Simulation summary

compound  space group  case  method  remark  result
tetragonal Rb2MgCl2Br2  I4/mmm  neutral missing Br atom (VBr), supercell size: 35 atoms, reference: pure elements  PET-OMat-S (machine-learned potential)  -  defect formation enthalpy ΔH_f 3.23 eV
monoclinic AuAsTe  C2/m  (100) surface, d_slab = 17.7 Å  r2SCAN  -  surface formation energy 0.26 J/m^2
TaIrCuNi3  R3m  -  MS-PBEl  -  formation energy per atom -0.24 eV/atom
monoclinic MgZn3STe3  Pm  substitutional P on the Te site (PTe) (next to 2 Mg and 2 Zn), substituted fraction x = 1/12  LDA  -  calculated largest gap near E_F 0.511 eV; calculated energy of the lowest unoccupied state relative to the highest occupied state 0.000 eV
monoclinic Ag2CdSiS3Se  Cm  (010) surface, d_slab = 7.8 Å  HISS+SOC  -  E_vac − E_VBM 6.95 eV
rhombohedral WCo  R-3m  (10-10) surface, d_slab = 4.6 Å  HSE06  doubtful: it includes the strain energy of another functional's geometry  surface formation energy 3.07 J/m^2
trigonal Pb3SSeTe  P3m1  neutral Pb antisite on the Te site (PbTe) (site 1 of 2), supercell of 36 atoms  LDA  -  net μ_spin per cell 0.009 μ_B; maximum local spin moment 0.002 μ_B
BaLa2RuO6  R-3  -  HISS  -  calculated energy of the lowest unoccupied state relative to the highest occupied state 3.176 eV; maximum local spin moment 1.458 μ_B
Ta3Nb3Pt2  R32  (10-10) surface, 6.3 Å film  r2SCAN  -  workfunction 4.02 eV
trigonal CsZnInCl6  P312  (11-20) surface, d_slab = 9.7 Å  r2SCAN  -  E_vac − E_VBM 7.58 eV
monoclinic Bi2Te2O7  C2/m  -  HSE06  -  average volume per atom 17.4 Å3/atom
Ba4SbBr5  C2/m  -  PBEsol  -  average volume per atom 38.9 Å3/atom
rhombohedral V3Mo3Si2  R32  -  PBEsol  -  average volume per atom 13.4 Å3/atom
orthorhombic RuRhAl12  Amm2  neutral missing Rh atom (VRh), supercell size: 56 atoms, reference: pure elements  HSE06  doubtful: it includes the strain energy of another functional's geometry  defect formation enthalpy ΔH_f 4.26 eV
triclinic PbCdSeTe  P1  substitutional Al on the Pb site (AlPb) (next to 3 Se), substituted fraction x = 1/9  rVV10  doubtful  substitutional energy 0.02 eV
ScCoP  Pnma  (010) surface, 9.3 Å film  r²SCAN+rVV10  -  calculated band-gap energy 0.00 eV